Simulation summary

We ran r2SCAN ΔSCF on HSE06 geometries on a Si atom (bonded to 4 O at 1.58 to 1.77 Å; 2.4 Å from the defect's centre; 5.3 Å into the amorphous SiO2 from the interface) at interstitial H (charge +1; 5.7 Å into the amorphous SiO2 from the interface) in a stack of amorphous HfO<sub>2</sub> film on amorphous SiO<sub>2</sub> (remark: atoms' shifts narrowly missed their lab check; one small model of the interface; the frozen core made Si's shifts 12% too large in test molecules) and found that its ΔE<sub>B</sub>(Si 2p) relative to the same atom in the defect-free system is 1.64 eV.
When a Si atom (bonded to 3 O at 1.55 to 1.64 Å and 1 N at 1.78 Å; 1.1 Å into the amorphous SiO2 from the interface at the N face (000-1) of GaN) in a stack of SiO<sub>2</sub> on the polar planes of GaN is calculated with r2SCAN ΔSCF on HSE06 geometries (remark: atoms' shifts narrowly missed their lab check; one small model of the interface; the frozen core made Si's shifts 12% too large in test molecules), the Si 2p chemical shift from the average binding energy in the bulk-like region of the amorphous SiO<sub>2</sub> is -0.81 eV.